Task: estimate the GGA-PBEsol result for PbBaSO5 (space group Cm) (remark: doubtful: it includes the strain energy of another functional's geometry).
Answer: mixing energy relative to Pb2SO5 and Ba2SO5 in the C2/m structure -40.44 meV/atom